Simulation summary

Y4ScIr5 (P4/mmm) / DFT-r2SCAN / V$_{zz}$ at the Sc nucleus: -0.13 ×10²¹ V/m² / EFG asymmetry parameter η at the Sc site: 0.00 / modulus of the scandium nuclear quadrupole coupling e²Qq/h: 0.674 MHz / highest pure quadrupole resonance frequency of scandium: 0.144 MHz
BiF$_{6}$LiMg (P$\bar{3}$1c) / DFT-r2SCAN / density of states effective mass for electrons: 3.1 m0 / effective density of states in the conduction band at 300 K: 1.4e+20 cm⁻³ / E$_{CB2}$ − E$_{CB1}$: 0.41 eV / hole effective mass m$_{h}$*: 1.5 m0 / hole DOS effective mass: 2.4 m0 / valence band effective density of states N$_{v}$ at 300 K: 9.5e+19 cm⁻³